DFT results

LAK run on VTi3C4 [Cmmm] finished: density of states N(E) averaged over approximately EF ± 0.2 eV = 0.288 states/eV per atom
PET-OMAD-S (machine-learned potential) run on GaAl3As2PSb [Pm] (remark: without LO-TO splitting) finished: maximum zone-center phonon frequency (no LO-TO splitting) = 398 1/cm
PBEsol+SOC run on Li4PoTe [P4/mmm] finished: cell volume per atom = 23.6 Å³ per atom
GGA-PBEsol run on CrTiCoSi [F-43m], lattice parameters set to CrMnCoSi values finished: softest optical mode frequency at q = 0 (negative if unstable) = 283.4 1/cm
GGA-PBEsol run on Al2BP2As [I-4m2], +2% axial strain in the [100] direction finished: cell volume per atom = 18.2 Å³ per atom
DFT-LDA run on Zn4S2SeTe [P-4m2] finished: cell volume per atom = 21.8 Å³ per atom
r²SCAN run on BeAg2PbSe4 [I-4] (remark: without LO-TO splitting) finished: maximum zone-center phonon frequency (no LO-TO splitting) = 456 1/cm
r²SCAN run on LaAu2Cd2 [I4/mmm] finished: density of states N(E) averaged over approximately EF ± 0.2 eV = 0.503 states/eV per atom, Drude plasma energy ħω_p averaged over directions = 5.670 eV, unscreened plasma energy in the basal plane = 5.940 eV, c-axis unscreened plasma energy = 5.089 eV, ⟨ρλ⟩ (orientational average) = 12.00 10⁻¹⁶ Ω m², ρ0λ within the basal plane = 11.18 10⁻¹⁶ Ω m²
GGA-PBEsol run on In6Si5 [R-3c] finished: B0 = 62 GPa
GGA-PBEsol run on sodium ozonide [P2_1], external pressure of 20 GPa (remark: doubtful: the cell's symmetry or starting geometry may have kept it from a lower structure) finished: density of states N(E) averaged over approximately EF ± 0.2 eV = 0.534 states/eV per atom
r²SCAN run on Li2ThSnSe4 [P2/m], biaxially strained by -2% in the (001) plane finished: cell parameter a = 6.731 angstrom, unit-cell parameter b = 4.138 angstrom, lattice constant c = 7.431 angstrom, ρ_calc = 5.794 g cm⁻³, nearest-neighbor distance averaged over all atoms = 2.862 angstrom, shortest Li–X distance (X in the first shell) = 2.825 angstrom
GGA-PBEsol run on TaMo5Pt2 [P-4m2] finished: softest optical mode frequency at q = 0 (negative if unstable) = 60.07 1/cm